orthorhombic barium palladium oxide (BaPd3O4) (Cmmm, orthorhombic) by r2SCAN => ρ_calc 6.687 g/cc, nearest-neighbor distance averaged over all atoms 2.126 Å, a 5.830 Å, lattice constant b 11.55 Å, lattice parameter c 3.841 Å, mean distance between the palladium site and the 4 closest atoms 2.035 Å
tetragonal CrAg7 intermetallic (I4/mmm, tetragonal) by PBEsol (remark: not the ground state) => ρ_calc 10.11 g/cc, nearest-neighbor distance averaged over all atoms 2.855 Å, a 5.710 Å, lattice parameter c 8.129 Å, mean distance between the chromium site and the 12 closest atoms 2.861 Å
triclinic Ni2BrCl3 (P-1, triclinic), ordering with P-1 symmetry, 50% of pairs unlike by r2SCAN+rVV10 => ρ_calc 4.012 g/cc, nearest-neighbor distance averaged over all atoms 2.211 Å, a 6.633 Å, lattice constant b 6.725 Å, lattice parameter c 7.107 Å
GaIn4AsBi4 (R3m) by r2SCAN => ρ_calc 6.761 g/cc, nearest-neighbor distance averaged over all atoms 2.810 Å, a 4.638 Å, lattice parameter c 56.95 Å, mean distance between the bismuth site and the 4 closest atoms 2.881 Å
orthorhombic tungsten cobalt nickel silicide (WCoNi2Si5) (Imm2, orthorhombic) by r2SCAN => ρ_calc 6.925 g/cc, nearest-neighbor distance averaged over all atoms 2.316 Å, a 3.796 Å, lattice constant b 3.797 Å, lattice parameter c 16.66 Å, mean distance between the tungsten site and the 10 closest atoms 2.594 Å
rhombohedral indium gallium aluminum arsenide (In2Ga2Al3As7) (R3m, rhombohedral) by PBEsol => ρ_calc 4.752 g/cc, nearest-neighbor distance averaged over all atoms 2.476 Å, a 4.094 Å, lattice parameter c 70.38 Å, mean distance between the arsenic site and the 4 closest atoms 2.511 Å
orthorhombic Nb6MoOs intermetallic (Pmmm, orthorhombic) by r2SCAN => ρ_calc 10.26 g/cc, nearest-neighbor distance averaged over all atoms 2.795 Å, a 3.237 Å, lattice constant b 6.458 Å, lattice parameter c 6.532 Å, mean distance between the osmium site and the 8 closest atoms 2.780 Å
Pb2HgSeTe2 (I4/mmm) by r2SCAN => ρ_calc 8.140 g/cc, nearest-neighbor distance averaged over all atoms 2.806 Å, a 4.617 Å, lattice parameter c 18.17 Å, mean distance between the mercury site and the 6 closest atoms 3.112 Å
tetragonal Sn2SSe (P-4m2, tetragonal) by r2SCAN => ρ_calc 5.126 g/cc, nearest-neighbor distance averaged over all atoms 2.721 Å, a 3.751 Å, lattice parameter c 8.021 Å, mean distance between the tin site and the 4 closest atoms 2.746 Å
trigonal InGeP (P3m1, trigonal) by r2SCAN => ρ_calc 4.870 g/cc, nearest-neighbor distance averaged over all atoms 2.470 Å, a 4.114 Å, lattice parameter c 10.16 Å, mean distance between the indium site and the 4 closest atoms 2.557 Å
rhombohedral Au2PdSn4 intermetallic (R-3m, rhombohedral) by r2SCAN => ρ_calc 10.06 g/cc, nearest-neighbor distance averaged over all atoms 2.767 Å, a 4.432 Å, lattice parameter c 28.41 Å, mean distance between the palladium site and the 8 closest atoms 2.794 Å
hexagonal cobalt nickel gallium antimonide (Co2Ni2GaSb) (P-6m2, hexagonal) by PBEsol => ρ_calc 9.580 g/cc, nearest-neighbor distance averaged over all atoms 2.398 Å, a 4.108 Å, lattice parameter c 5.061 Å, mean distance between the nickel site and the 14 closest atoms 2.666 Å
tetragonal V2TaIr9 intermetallic (P4/mmm, tetragonal) by r2SCAN => ρ_calc 19.67 g/cc, nearest-neighbor distance averaged over all atoms 2.694 Å, a 3.841 Å, lattice parameter c 11.52 Å, mean distance between the tantalum site and the 12 closest atoms 2.745 Å
As2S3O2 (C2/c) by r2SCAN+D3(BJ) => ρ_calc 3.401 g/cc, nearest-neighbor distance averaged over all atoms 1.820 Å, a 20.01 Å, lattice constant b 4.868 Å, lattice parameter c 5.600 Å, β angle of the conventional unit cell 95.48 °
orthorhombic calcium tin sulfide (CaSnS2) (Imma, orthorhombic) by r2SCAN => ρ_calc 3.832 g/cc, nearest-neighbor distance averaged over all atoms 2.871 Å, a 8.154 Å, lattice constant b 11.56 Å, lattice parameter c 8.197 Å
Ba2ZnO2Cl2 (C2/m) by HSE06 => ρ_calc 4.468 g/cc, nearest-neighbor distance averaged over all atoms 2.419 Å, lattice constant b 4.167 Å, lattice parameter c 7.873 Å, β angle of the conventional unit cell 120.8 °
CeV2 (P6/mmm) by PBEsol => ρ_calc 7.388 g/cc, nearest-neighbor distance averaged over all atoms 2.665 Å, a 4.317 Å, lattice parameter c 3.369 Å, mean distance between the cerium site and the 14 closest atoms 3.060 Å
TiTaGe2Si2 (F222) by r2SCAN => ρ_calc 7.924 g/cc, nearest-neighbor distance averaged over all atoms 2.583 Å, a 4.877 Å, lattice constant b 8.465 Å, lattice parameter c 8.736 Å, mean distance between the tantalum site and the 10 closest atoms 2.740 Å
tetragonal AlIrLi2 intermetallic (I4/mmm, tetragonal) by r2SCAN => ρ_calc 7.079 g/cc, nearest-neighbor distance averaged over all atoms 2.527 Å, a 3.574 Å, lattice parameter c 8.562 Å, mean distance between the aluminum site and the 12 closest atoms 2.701 Å
trigonal Ta3Co7FeAl intermetallic (P3m1, trigonal) by r2SCAN => ρ_calc 11.26 g/cc, nearest-neighbor distance averaged over all atoms 2.478 Å, a 4.791 Å, lattice parameter c 7.701 Å, average distance from the Co site to its first coordination shell 2.540 Å
hexagonal magnesium scandium indium carbide (MgSc4InC2) (P-6m2, hexagonal) by r2SCAN => ρ_calc 3.734 g/cc, nearest-neighbor distance averaged over all atoms 2.529 Å, a 3.342 Å, lattice parameter c 15.77 Å, mean distance between the scandium site and the 3 closest atoms 2.288 Å
monoclinic CoFe8Pt3 intermetallic (P2/m, monoclinic) by PBEsol => ρ_calc 12.27 g/cc, nearest-neighbor distance averaged over all atoms 2.547 Å, a 5.155 Å, lattice constant b 3.683 Å, lattice parameter c 8.162 Å, β angle of the conventional unit cell 107.7 °
Zn2GeVAs4 (I-42m) by r2SCAN (remark: not the ground state) => ρ_calc 5.124 g/cc, nearest-neighbor distance averaged over all atoms 2.429 Å, a 5.684 Å, lattice parameter c 11.11 Å, mean distance between the vanadium site and the 4 closest atoms 2.415 Å
trigonal beryllium cadmium selenide (Be4CdSe5) (P3m1, trigonal) by HSE06 => ρ_calc 4.723 g/cc, nearest-neighbor distance averaged over all atoms 2.260 Å, a 3.740 Å, lattice parameter c 31.55 Å, mean distance between the selenium site and the 4 closest atoms 2.325 Å